Calculated properties

| Compound | Space group | System | Method | Result |
|---|---|---|---|---|
| NpGa<sub>2</sub>F<sub>6</sub> | P-3m1 | - | r²SCAN+rVV10 shifted to the HSE06 gap | long-wavelength index of refraction 1.84; electronic dielectric constant 3.39; 589 nm refractive index 2.19; long-wavelength birefringence 0.107; double refraction for 589 nm light 0.042; direct absorption onset at α = 1 μm⁻¹ 2.11 eV |
| Al<sub>9</sub>PtCa | P6<sub>3</sub>/mmc | - | DFT-r2SCAN | ε<sub>2</sub> at 0.5 eV excluding the intraband (Drude) term 61; ε<sub>2</sub> at 0.75 eV excluding the intraband (Drude) term 65; ε<sub>2</sub> at 1 eV excluding the intraband (Drude) term 57; ε<sub>2</sub> at 1.25 eV excluding the intraband (Drude) term 54; ε<sub>2</sub> at 1.5 eV excluding the intraband (Drude) term 42; ε<sub>2</sub> at 2 eV excluding the intraband (Drude) term 35 |
| MoWTa<sub>2</sub> | Fm-3m | - | DFT-r2SCAN | optical dielectric constant (real part, 633 nm) -2.9; imaginary part of the relative permittivity at 633 nm 15 |
| CsNiS<sub>3</sub>C<sub>3</sub>N<sub>3</sub> | P2<sub>1</sub>/c | - | r²SCAN shifted to the HSE06 gap | RI at 589 nm (along b) 1.79; n(589 nm) at 4° from c 1.84; refractive index at 589 nm for light polarized almost perpendicular to the bc plane 2.10 |
| InRh<sub>2</sub>Sc<sub>3</sub> | P4/mmm | - | DFT-r2SCAN | Sc 3d projected DOS at the Fermi level (states/eV per Sc atom) 0.44; Rh 4d projected DOS at the Fermi level (states/eV per Rh atom) 0.30; In 5s projected DOS at the Fermi level (states/eV per In atom) 0.040; In 5p projected DOS at the Fermi level (states/eV per In atom) 0.37 |
| Rh2InSn2 | Pmmn | - | DFT-r2SCAN | lightness in the CIE L*a*b* color space 77; CIE a* -1; b* 2; metric chroma C*<sub>ab</sub> 2 |
| Hf<sub>4</sub>CS<sub>5</sub> | C2/m | - | DFT-HSE06 | calculated band gap E<sub>g</sub> 0.0 eV |
| Fe5Ni4 | I4/mmm | - | DFT-r2SCAN | saturation magnetisation μ_0M_s 1.95 T; spin polarization at E<sub>F</sub> -32 % |
| SnULi<sub>2</sub>Se<sub>4</sub> | P2/m | - | DFT-r2SCAN | average Bader volume of Li 4.3 Å3; average Bader volume of U 21.0 Å3; average Bader volume of Sn 22.8 Å3; average Bader volume of Se 35.6 Å3 |
| Pt<sub>9</sub>IrMg<sub>2</sub> | P4/mmm | - | DFT-r2SCAN | resistivity–mean free path product along the worst axis 22.5 ×10⁻¹⁶ Ω m²; spin polarisation of the current 0.0 % |
| Ga<sub>2</sub>AgLa<sub>4</sub> | R-3m | - | DFT-r2SCAN | small-sphere absorption in water over the 400–700 nm range 17 μm²/μm³; small-sphere absorption in water over the 700–1350 nm range 5.4 μm²/μm³ |
| Cd<sub>2</sub>KCsP<sub>2</sub> | P-3m1 | - | DFT-HSE06 | calculated band gap E<sub>g</sub> 1.1 eV |
| Na2BeSiSe4 | I-4 | - | DFT-HSE06 | calculated direct band gap 3.69 eV; calculated band-gap energy (incl. SOC) 3.64 eV |
| Na₆CoBr₈ | R3̄m, No. 166 | - | DFT-HSE06 | largest unsigned sphere-projected magnetic moment among cobalt sites 2.71 μ_B |
| Na3La2TiS6 | C2/m | - | r²SCAN shifted to the HSE06 gap | calculated absorption onset relative to the band gap 0.91 eV; direct absorption onset at α = 10 μm⁻¹ 4.07 eV; 589 nm absorption coefficient due to k-conserving transitions 0.00 per μm; η<sub>max</sub> of an ideal 0.5 μm thick solar cell (direct transitions only) 4.5 % |
| SnSeS | C2/m | - | r²SCAN+rVV10 | minimum tin–sulfur bond distance d<sub>min</sub> 2.57 Å; minimum tin–selenium bond distance d<sub>min</sub> 2.70 Å |
| D011 Al<sub>3</sub>Ni | - | - | DFT-r2SCAN | ħω_p (intraband, unscreened) 4.94 eV; minimum unscreened plasma energy over polarizations 4.66 eV; lowest plasmon energy 17.51 eV; negative of the ratio of the real to the imaginary part of the permittivity at 633 nm 0.21; solar-weighted absorptance of an optically thick sample 36 %; light transmittance τ<sub>v</sub> of a 10 nm layer 16 % |
| Ga<sub>3</sub>Ca<sub>3</sub>Si<sub>2</sub> | Cmcm | - | DFT-r2SCAN | second-order elastic constant C<sub>44</sub> 37.7 GPa; second-order elastic constant C<sub>55</sub> 47.9 GPa; second-order elastic constant C<sub>66</sub> 35.9 GPa |
| RuVTa<sub>2</sub> | Fm-3m | - | DFT-r2SCAN | ε<sub>2</sub> at 3 eV excluding the intraband (Drude) term 21; ε<sub>2</sub> at 5 eV excluding the intraband (Drude) term 13 |
| Ca3Mg2In2 | Immm | - | DFT-r2SCAN | ε<sub>2</sub> at 3 eV excluding the intraband (Drude) term 8.0; ε<sub>2</sub> at 5 eV excluding the intraband (Drude) term 3.7 |
| RuRh4In5 | P4/mmm | - | DFT-r2SCAN | avg. Im ε<sub>inter</sub> for λ from 800 to 2500 nm 25 |
| WCaSrBaO<sub>6</sub> | F-43m | - | r²SCAN + spin-orbit coupling | valence-band spin splitting 0.00 meV; conduction-band spin splitting 0.00 meV |
| YTeO<sub>4</sub>F | C2/m | - | r²SCAN shifted to the HSE06 gap | RI at 589 nm (along b) 1.70; index of refraction at 28° to the a-axis for a wavelength of 589 nm 1.79; n(589 nm) at 45° from c 1.80 |
| Al<sub>3</sub>Ti<sub>4</sub>Sc<sub>2</sub>N<sub>3</sub> | C2/c | - | DFT-r2SCAN | minimum titanium–nitrogen bond distance d<sub>min</sub> 2.05 Å; minimum scandium–nitrogen bond distance d<sub>min</sub> 2.24 Å; closest Al–Al contact distance 2.69 Å |
| VZnO<sub>3</sub> | P-1 | - | r²SCAN+U | hole mass m<sub>h</sub> at 11 degrees from [10−1] 4.5 m₀; effective mass of holes at 22° to the b-axis 7.5 m₀; hole eff. mass (25° from bc-plane normal) 17 m₀ |
| ZnNi<sub>5</sub> | C2/m | - | DFT-r2SCAN | avg. Bader charge (Ni) -0.05 e; avg. Bader charge (Zn) 0.27 e |
| PdCoNb | Cmcm | - | DFT-r2SCAN | optical dielectric constant (real part, 633 nm) 11; imaginary part of the relative permittivity at 633 nm 30 |
| NiFrBr<sub>3</sub> | P6<sub>3</sub>/mmc | - | r²SCAN+U+rVV10 | maximum spin moment within an atomic sphere 1.63 μ_B; total energy of the lowest non-AM ordering minus that of the lowest AM ordering -0.8 meV per magnetic atom |
| Cu<sub>2</sub>SnV<sub>3</sub>P<sub>6</sub>O<sub>24</sub> | P1 | - | r²SCAN+U | principal EFG component V<sub>zz</sub> at the Sn site 0.64 ×10²¹ V/m²; EFG asymmetry (Sn) 0.97 |
| Bi<sub>2</sub>RuSc<sub>3</sub>Y<sub>3</sub> | P-62m | Ru-99 Moessbauer spectrometry | r²SCAN+rVV10 | isomeric shift of ruthenium referred to Ru metal 0.25 mm/s; eQV_zz(Ru) 0.53 mm/s; principal EFG component V<sub>zz</sub> at the Ru site 6.81 ×10²¹ V/m²; EFG asymmetry (Ru) 0.00 |
| In<sub>2</sub>Na<sub>2</sub>SeS<sub>3</sub> | C2 | - | r²SCAN + spin-orbit coupling | valence-band spin splitting 0.00 meV; VB spin-splitting coefficient α 0.12 eV Å; conduction-band spin splitting 0.00 meV; linear spin-splitting coefficient of the conduction band 0.08 eV Å |
| Ba<sub>3</sub>AsOCl | P2<sub>1</sub>/m | - | r²SCAN+rVV10 | calculated direct band gap 1.70 eV |